Computed values

| crystal | symmetry | method | remark | formation energy [eV per atom] |
|---|---|---|---|---|
| Al2BPAs2 | P3m1 | r2SCAN | - | -0.23 |
| Hf3RhCu2 | P4/mmm | PBEsol | - | -0.35 |
| AgAsS | Pnma | LAK | doubtful: it includes the strain energy of another functional's geometry | -0.20 |
| Ca4Ag2BiSbS8 | C2/m | HSE06 | - | -1.19 |
| InTeS | Cmcm | HSE06 | doubtful: it includes the strain energy of another functional's geometry | -0.38 |
| CaMgTe2Mo2O12 | P-4 | r2SCAN | doubtful: it includes the strain energy of another functional's geometry | -2.12 |
| LaHO2 | P2_1/m | PBEsol | - | -2.68 |
| Y3Au3Ag3In2Ga | Imm2 | SevenNet-l3i5 (machine-learned potential) | - | -0.55 |
| Al2SiSe | I-42d | rSCAN | - | -0.39 |
| PdIn2 | I4/mcm | PBEsol | - | -0.42 |
| ordered BaY2Se1.5S1.5 | C2/m | TM | doubtful: it includes the strain energy of another functional's geometry | -2.06 |
| ScVO4 | Cmcm | PBEsol | - | -2.96 |
| Pd4SiP | I4_1/amd | MS-PBEl | doubtful: it includes the strain energy of another functional's geometry | -0.52 |
| ordered Hf0.5Zr0.5NbN2 | P3m1 | r2SCAN+D3(BJ)-ATM | - | -1.61 |
| BaRuIrGe2 | I-4m2 | BLYP | doubtful: it includes the strain energy of another functional's geometry | -0.52 |
| TaSi2C3 | Cmc2_1 | PET-OMat-S (machine-learned potential) | - | 0.00 |